Computed values

## intermetallic TaRh5 in P-62m
DFT-PBEsol results
bulk resistivity at room temperature: 29.0 μΩ-cm

## scandium hafnium phosphide ScHfP2 in P4/mmm
DFT-PBEsol results
bulk resistivity at room temperature: 15.3 μΩ-cm